First-principles data

Calculations on the band of the Si-O stretch of O bonded to Mg and Si (the lower in wavenumber of 2 such; one mode per cell) at the reacting site before the step Mg-O-H* + HfCl4 → Mg-O-HfCl3* + HCl (earlier: MgCp2 binds at O-H and loses Cp as CpH, then H2O replaces the grafted group's Cp with OH, releasing CpH) on OH-terminated α-cristobalite SiO₂(101) with 4.9 single Si-OH groups per nm² (cell area 1.6 nm²) with PBEsol (remark: not checked against measurements; other bonds also changed, which the equation doesn't show; rough, from few k-points) yield an infrared intensity (per cell, summed over both in-plane directions) of 340 km/mol.